crystal	system	theory	remark	shortest Cl(adsorbate)-Mo(surface) bond length [angstrom]	largest change in d(Si–Cl) from the free to the adsorbed molecule [angstrom]	largest change in Si–Si bond distance upon adsorption [angstrom]
Si2Cl6 on unpassivated, bare Mo(110)	molecularly adsorbed at 0.89 per nm²	r2SCAN+rVV10	at best metastable, as a reacted form is lower in r2SCAN+rVV10	2.71	0.043	0.005